Calculated properties

According to r2SCANh, BaCdGa4O8 in P-31m has a theoretical band-gap energy of 3.64 eV.